The etch step (*Si)3Si• + COF2(g) → (*Si)3SiF + COF(g) (the dangling bond taking F from COF2) on H-terminated Si(111) (one H per surface Si atom) (simulation cell of 1.15 nm²) was studied in transition-state theory on r2SCAN+rVV10 (remark: this method missed its lab check on barriers; a lower path may exist; semilocal DFT tends to lower or remove radicals' barriers), where its decadic logarithm of the barrier-crossing frequency per vacant site in s⁻¹ from the gas at 1 Torr and 25 °C equals -12.0, its decadic logarithm of the barrier-crossing frequency per vacant site in s⁻¹ from the gas at 1 Torr and 250 °C equals -5.6, its decadic logarithm of the barrier-crossing frequency per vacant site in s⁻¹ from the gas at 1 Torr and 600 °C equals -1.9, its log10 of the rate constant in s⁻¹ for reaction from the adsorbed state at 25 °C equals -4.2 and its log10 of the rate constant in s⁻¹ for reaction from the adsorbed state at 250 °C equals 3.2.